At the PET-MAD-S 1.6 (machine-learned potential) level, KLaSnF6 (P3) shows an atomic volume of 15.6 Å³/atom.
At the PBEsol level, rhombohedral InAlO₃ (R3m, #160) shows a frequency of the lowest Γ-point optical mode (negative values denote imaginary frequencies) of 179.9 cm-1, a direction-averaged optical dielectric constant of 4.011, a mean phonon thermal conductivity κph at a temperature of 300 K of 28.30 W/(m·K), a lattice thermal conductivity perpendicular to the c axis at room temperature of 30.55 W/(m·K), a c-axis lattice thermal conductivity at room temperature of 23.79 W/(m·K) and a κl,avg (300 K, no isotope scattering) of 28.35 W/(m·K).
At the B1WC level, trigonal Cd₂SeTe (P3m1, #156) shows a theoretical energy band gap of 1.00 eV.
At the r2SCAN level, CsRbSr2As2 (P4mm) shows a heat of formation of -0.99 eV/atom.
According to PBEsol, tetragonal CuMn₂InS₄ (I4̄2m, #121) (on the lattice of CuMn2InSe4) has a net magnetization of 0.00 μB/atom.
At the PBEsol level, Sc2GaP (Cmcm) shows a frequency of the lowest Γ-point optical mode (negative values denote imaginary frequencies) of 78.67 cm-1.
At the r2SCAN level, monoclinic CoRhO₄ (P2/m, #10) shows a DOS within ~0.4 eV of EF of 0.653 states/eV per atom, a degree of spin polarisation around EF of -45.05 % and a maximum site-projected spin moment of 0.553 μ_B.
At the GFN1-xTB (tight binding) level, 33R-SiC (+1.5% biaxial strain in the (0001) plane) shows a theoretical Eg (direct) of 3.035 eV. In the lab, unstrained SiC (cubic, F-43m) shows a smallest direct gap of 6.0 eV (300 K).
At the r2SCAN level, Ag2Bi2O2SSe (P4mm) (remark: doubtful: it includes the strain energy of another functional's geometry) shows a heat of formation of -0.74 eV/atom.
According to HSE06, hexagonal NiInBi (P6₃mc, #186) has a frequency of the lowest Γ-point optical mode (negative values denote imaginary frequencies) of 46.01 cm-1.
At the LDA level, monoclinic Pb₂TeSe₆ (C2/m, #12) shows a heat of formation of -0.13 eV/atom.
According to r2SCAN+SOC, rhombohedral Ba₂La₄SO₇ (R3m, #160) (+3% biaxial strain in the (0001) plane) has an energy relative to the unstrained structure of 17.42 meV atom⁻¹ and a mean biaxial stress (tension positive) of 4.166 GPa.